Calculated properties

## RbPO<sub>3</sub> (rubidium polyphosphate) in P2<sub>1</sub>/c, monoclinic, point defect Cs<sub>Rb</sub>, substituted fraction x = 1/8
vdW-DF-cx results
remark: doubtful: it includes the strain energy of another functional's geometry
substitution energy: -0.01 eV

## rhombohedral dibismuth triselenide, point defect Y<sub>Bi</sub>, substituted fraction x = 1/14
mBEEF results
remark: doubtful: it includes the strain energy of another functional's geometry
substitution energy: -4.48 eV

## Rb3KZn2Ge2 in Pm, Ba substituting for Rb (site 3 of 3), 1 in 12
MS-PBEl results
remark: doubtful: it includes the strain energy of another functional's geometry
substitution energy: -0.25 eV

## LaPd<sub>2</sub>F<sub>8</sub> in C2/m, monoclinic, point defect Ag<sub>Pd</sub>, substituted fraction x = 1/6
r²SCAN results
substitution energy: 0.93 eV

## Rb2PtTe2 in C2/m, Bi substituting for Pt, 1 in 7
HSE06 results
substitution energy: 1.55 eV

## YCo<sub>2</sub>AlC in Cmcm, orthorhombic, point defect Hf<sub>Y</sub>, substituted fraction x = 1/6
BLYP results
remark: doubtful: it includes the strain energy of another functional's geometry
substitution energy: 0.57 eV

## Sc<sub>3</sub>In<sub>2</sub>GaN<sub>6</sub> in Pm, monoclinic, point defect Cd<sub>Sc</sub> (site 3 of 3), substituted fraction x = 1/12
r2SCAN+rVV10 results
substitution energy: 6.38 eV

## Ca4MgGa3 in P4/mmm, Hg substituting for Ga (site 1 of 3), 1 in 12
LDA results
remark: doubtful: it includes the strain energy of another functional's geometry
substitution energy: -0.41 eV

## SnGeSi<sub>10</sub> in P3m1, trigonal, point defect Al<sub>Si</sub> (site 9 of 10), substituted fraction x = 1/40
r2SCAN+SOC results
remark: doubtful
substitution energy: 0.32 eV

## MgCdZnSe3 in Imm2, Fe substituting for Zn, 1 in 5
N12 results
remark: doubtful: it includes the strain energy of another functional's geometry
substitution energy: 1.86 eV

## CdGePAs in Cc, monoclinic, point defect Se<sub>P</sub>, substituted fraction x = 1/8
PBEsol results
substitution energy: 0.19 eV

## ZrPd2Cu in Pmmn, Ta substituting for Zr, 1 in 8
HSE06 results
substitution energy: 1.26 eV

## Sc<sub>2</sub>Rh<sub>3</sub>Sn<sub>2</sub> in R3m, rhombohedral, point defect Si<sub>Sn</sub> (11-fold site), substituted fraction x = 1/8
r²SCAN results
substitution energy: 0.23 eV

## Ti6MoCo5 in Immm, Hf substituting for Ti (8-fold site), 1 in 12
OFR2 results
remark: doubtful: it includes the strain energy of another functional's geometry
substitution energy: 0.21 eV

## Hf<sub>3</sub>Te<sub>2</sub> in I4/mmm, tetragonal, vanadium incorporated on the hafnium sublattice (10-fold site), substituted fraction x = 1/15
HSE06+D3(BJ) results
substitution energy: 0.90 eV

## AlBAs2 in P-4m2, Se substituting for As (next to 2 Al and 2 B), 1 in 16
MACE-MPA-0 (machine-learned potential) results
substitution energy: -0.17 eV

## langasite-type Sr<sub>3</sub>Fe<sub>3</sub>Si<sub>2</sub>NbO<sub>14</sub>, point defect Al<sub>Si</sub>, substituted fraction x = 1/6
r2SCAN+rVV10 results
remark: not the ground state; doubtful: it includes the strain energy of another functional's geometry
substitution energy: 2.14 eV

## Sr<sub>2</sub>Ca<sub>6</sub>Ir in Fm-3m, cubic, point defect La<sub>Ca</sub>, substituted fraction x = 1/24
r²SCAN results
substitution energy: -0.27 eV

## Cr<sub>2</sub>AgS<sub>4</sub> in I4<sub>1</sub>/amd, tetragonal, point defect Hg<sub>Ag</sub>, substituted fraction x = 1/4
AM05 results
remark: doubtful: it includes the strain energy of another functional's geometry
substitution energy: -0.10 eV

## stannite-type Cu<sub>2</sub>CdGeTe<sub>4</sub>, point defect Ga<sub>Cd</sub>, substituted fraction x = 1/5
LDA results
remark: doubtful: it includes the strain energy of another functional's geometry
substitution energy: 0.22 eV

## C15 TiCo<sub>2</sub> in Fd-3m, cubic, point defect Nb<sub>Ti</sub>, substituted fraction x = 1/8
MACE-MPA-0 (machine-learned potential) results
substitution energy: 0.47 eV

## WAl<sub>5</sub> in P6<sub>3</sub>22, hexagonal, point defect Pb<sub>Al</sub> (site 1 of 3), substituted fraction x = 1/40
r2SCAN+SOC results
substitution energy: 2.86 eV

## Cu<sub>2</sub>ZnSiSe<sub>2</sub>Te<sub>2</sub> in C2, monoclinic, point defect As<sub>Te</sub>, substituted fraction x = 1/12
LDA results
remark: doubtful: it includes the strain energy of another functional's geometry
substitution energy: 0.45 eV

## Au<sub>4</sub>In<sub>7</sub>Bi in P-43m, cubic, point defect Cd<sub>In</sub> (site 1 of 3), substituted fraction x = 1/14
SG4 results
substitution energy: 0.06 eV